Simulation summary

1. Fr2AsCl5 in I4mm, +1.5% biaxial strain in the (001) plane: r2SCAN meta-GGA (remark: without LO-TO splitting) highest optical phonon frequency at Γ 366 cm⁻¹
2. Sn₆SiO₈ in F4̄3m, under an applied pressure of 7.5 GPa: GGA-PBEsol (remark: without LO-TO splitting) highest optical phonon frequency at Γ 906 cm⁻¹